Computed values

We ran r2SCAN meta-GGA on an In atom (bonded to 6 O at 2.12 to 2.40 Å) in InGaZnO₄ (amorphous, low density, 5.24 g/cm³) (pristine, quenched model 2) (remark: such values missed their lab check, which had only other elements; a learned potential made the glass) and found that its ¹¹⁵In quadrupolar coupling constant C_Q is 231 MHz and its asymmetry parameter η of the electric field gradient tensor is 0.34.